At the GGA-PBEsol level, vanadium replacing Ti in YTi<sub>2</sub>Co<sub>3</sub> in P4/mmm (1/8 substitution) shows an electronic DOS in a window of about ±0.4 eV centered on the Fermi energy of 0.858 states/eV per atom, a spin polarization P close to the Fermi level of 0.73 %, a total magnetization of the cell of 0.174 Bohr magnetons and a largest local spin magnetic moment μ<sub>spin</sub> of 0.210 Bohr magnetons.
At the r2SCAN+D3(BJ)-ATM level, W<sub>3</sub>MoS<sub>5</sub>Te<sub>3</sub> in Pm shows a calculated occupied-unoccupied gap of 0.074 eV.
According to HSE12s, anatase-type TaNO has a calculated maximum gap around the Fermi energy of 2.782 eV and a calculated occupied-unoccupied gap of 2.782 eV. Experiment gives TaNO (β) a band gap of 2.4 eV.
According to r2SCAN meta-GGA, the (010) surface of Ba3Mg2As4 in C2/m (9.1 Å film) has an ionization potential of 2.91 eV.
According to GGA-PBEsol, the (100) GaAlAsSb surface in Pmm2 (film thickness 10.5 Å) has a conduction band minimum below the vacuum level of 4.33 eV.
At the HSE06@PBE level, the (010) SiGe<sub>2</sub>N<sub>4</sub> surface in P2<sub>1</sub>/m (film thickness 6.0 Å) shows a calculated direct band gap of 2.675 eV.
According to GGA-PBEsol, ScHf<sub>4</sub>Zn<sub>5</sub> in P4/mmm has an elastic constant C<sub>33</sub> of 147.3 GPa, an elastic constant C<sub>44</sub> of 84.19 GPa, a VRH Poisson's ratio of 0.310, a longitudinal sound speed in the polycrystalline material of 4.218 km/s, a polycrystalline shear wave velocity of 2.213 km/s and a Debye temperature Θ<sub>D</sub> from the average sound velocity of 284.5 K.
At the HSE06 hybrid DFT level, the (010) In<sub>2</sub>AlF<sub>6</sub> surface in C2/m (film thickness 3.6 Å) (remark: doubtful) shows an E<sub>vac</sub> − E<sub>F</sub> of 5.61 eV.